The (11-21) facet of BaAu5 [#191] was studied in r2SCAN, where its r²SCAN adsorption energy E_ads of molecularly adsorbed N2 equals -0.17 eV.
The (111) facet of Co7Pt [#225] was studied in r2SCAN, where its r²SCAN adsorption energy E_ads of molecularly adsorbed N2 equals -0.48 eV.
The (001) surface of Ti5Mn4Ag [P4/mmm] was studied in r2SCAN, where its r²SCAN adsorption energy E_ads of molecularly adsorbed N2 equals -2.92 eV.
Within r2SCAN, the (100) surface of Ca2Cd2Bi3 [C2/m] is found to have a r²SCAN adsorption energy E_ads of molecularly adsorbed N2 of -0.27 eV.
Within r2SCAN, the (10-10) facet of GaTi4N3 [#194] is found to have a r²SCAN adsorption energy E_ads of molecularly adsorbed N2 of -0.82 eV.
The (010) facet of Ca7Sn3O2 [#65] was studied in r2SCAN, where its r²SCAN adsorption energy E_ads of molecularly adsorbed N2 equals -0.26 eV.